Crystal	Space group	System	Method	DOS within ~0.4 eV of EF [states/eV per atom]
Ru3PtGa4	R-3m, No. 166	Ge dopant on a Ga site (14-fold site), 1/16 substitution	r2SCAN+SOC	0.304
ZrZn3	P63/mmc, No. 194	neutral Zn monovacancy, supercell size: 24 atoms	r2SCAN+SOC	0.417
GeSiC	I41md, No. 109	-	rev-vdW-DF2	0.136
Sc2RuPd	P4/mmm, No. 123	-	PBEsol	0.367